Task: estimate the DFT-PBEsol result for PtCaGe in P-62m.
Answer: lowest optical phonon at the zone centre (negative if imaginary) 67.42 cm⁻¹

Q: What does r2SCAN+rVV10 give for Pb substituting for Mg in Mg2LaPd in Cmcm (1 in 12)?
A: The substitution energy is -0.65 eV.

Task: estimate the N12 result for I substituting for Te in TaSiTe in P4/nmm (1 in 8) (remark: doubtful: it includes the strain energy of another functional's geometry).
Answer: substitution energy 0.93 eV

Task: estimate the DFT-PBEsol result for the (10-10) surface of Rb2NaAs in P63/mmc (9.3 Å film).
Answer: ionization energy 2.29 eV

Q: What does DFT-PBEsol give for the Ga2In2BAs5 (100) surface in I-4m2 (4.0 Å thick layer)?
A: The ionization energy is 4.69 eV.

Q: What does OFR2 give for GaPt2Mg in Fmmm?
A: The density of states within about 0.4 eV of the Fermi level is 0.236 states/eV per atom.

Task: estimate the DFT-PBEsol result for Sn2MgSb2 in Cmc2_1 (remark: doubtful).
Answer: density of states within about 0.2 eV of the Fermi level 0.266 states/eV per atom

Task: estimate the SevenNet-l3i5 (machine-learned potential) result for CuRuSr2O6 in R3 (remark: doubtful).
Answer: highest zone-centre vibration of the computed cell 581.3 cm⁻¹

Q: What does OFR2 give for the Cu_Co defect in Co2FeF6 in P-31m (substituted fraction x = 1/6)?
A: The net spin moment of the cell is 1.079 μB and the largest spin moment on one atom is 3.790 μB.

Q: What does DFT-HSE06 give for the Zn_Te^{0} defect (site 4 of 5) in ordered Cd0.4Zn0.6Te in R3m (40-atom cell, μ_i = μ_i(pure element)) (remark: doubtful: it includes the strain energy of another functional's geometry)?
A: The formation energy is 3.87 eV.

Task: estimate the DFT-PBEsol result for the AlGa3Ba (100) surface in I4mm (9.1 Å thick layer).
Answer: density of states within about 0.2 eV of the Fermi level 0.535 states/eV per atom

Q: What does DFT-r2SCAN give for tetrapalladium sulfide (Pd4S) in P-42_1c?
A: The density of states within about 0.4 eV of the Fermi level is 0.570 states/eV per atom, the shear modulus (Hill average) is 40.13 GPa, the Young's modulus (Hill average) is 111.0 GPa, the elastic constant C11 is 230.2 GPa, the elastic constant C12 is 119.6 GPa and the elastic constant C13 is 130.1 GPa.

Task: estimate the DFT (LDA) result for the Y4CS3 (100) surface in I4/mmm (13.4 Å thick layer) (remark: doubtful: it includes the strain energy of another functional's geometry).
Answer: surface energy 0.92 J/m2

Task: estimate the DFT (LDA) result for the SnRh3 (10-10) surface in P6_3/mmc (14.5 Å thick layer) (remark: doubtful).
Answer: density of states within about 0.2 eV of the Fermi level 0.882 states/eV per atom

Task: estimate the DFT-HSE06 result for Rh substituting for Zn in chalcopyrite ZnSnP2 in I-42d (1 in 10).
Answer: substitution energy 1.37 eV

Task: estimate the SOGGA11 result for Fe4CoGe2 in R-3m.
Answer: density of states within about 0.4 eV of the Fermi level 0.769 states/eV per atom, spin polarisation near the Fermi level 0.81 % and largest spin moment on one atom 2.304 μB

Q: What does DFT-r2SCAN give for AgZrHf in P4/mmm?
A: The volume is 20.9 Å³/atom.

Q: What does DFT-PBEsol give for InGaS2 in I4/mcm?
A: The density of states within about 0.4 eV of the Fermi level is 0.099 states/eV per atom.

Task: estimate the r2SCAN+SOC result for Cu3Pt in I4/mmm.
Answer: density of states within about 0.4 eV of the Fermi level 0.382 states/eV per atom

Q: What does DFT-HSE06 give for N substituting for O (next to 6 Ca) in Ca3MgO4 in P4/mmm (1 in 16)?
A: The theoretical widest gap near the Fermi level is 2.631 eV, the theoretical gap between filled and empty levels is 2.163 eV, the net spin moment of the cell is 1 μB and the largest spin moment on one atom is 0.541 μB.

Task: estimate the DFT-PBEsol result for Au substituting for Pd (12-fold site) in Pd2Ni in C2/m (1 in 24).
Answer: substitution energy -0.02 eV

Task: estimate the DFT-HSE06 result for a neutral H interstitial in Sc3RuGa2Al3 in P31m (27-atom cell).
Answer: density of states within about 0.4 eV of the Fermi level 0.339 states/eV per atom

Q: What does r2SCAN+SOC give for the Nb10Ta (001) surface in C2/m (14.1 Å thick layer)?
A: The work function is 3.62 eV.

Task: estimate the DFT-PBEsol result for the Cu_Pd defect in PdMnNb2 in P4/mmm (substituted fraction x = 1/8).
Answer: substitution energy 1.08 eV